Simulation summary

orthorhombic Mg2SiO4 [Pbam, orthorhombic], neutral Si-site vacancy, 28-atom cell, from the pure elements; GGA-PBEsol; defect formation energy 13.68 eV